Calculated properties

When Sr3GeN (space group Pm-3m) is calculated with r²SCAN+rVV10, the interband ε2 (3 eV) is 5.7 and the interband ε2 (5 eV) is 4.8.